Formula  Symmetry  Theory  Result
C6H9NO3  Pca21, No. 29  r2SCAN+rVV10  electron mass (along c) 2.9 m_e; electron mass (along b) 26 m_e; electron mass (along a) 33 m_e
LaRhC2  Amm2, No. 38  DFT (r2SCAN)  electrons per atom (filled shells, La 5d) 1.8; band centre from the Fermi level (filled shells, La 5d) -3.51 eV; electrons per atom (filled shells, La 4f) 0.2; band centre from the Fermi level (filled shells, La 4f) -2.18 eV; electrons per atom (filled shells, Rh 4d) 8.1; band centre from the Fermi level (filled shells, Rh 4d) -2.62 eV